Task: estimate the DFT (r2SCAN) result for Pd4AgAuSn2 in P4/nmm.
Answer: electronic density of states near the Fermi level (within about 0.4 eV) 0.383 states/eV per atom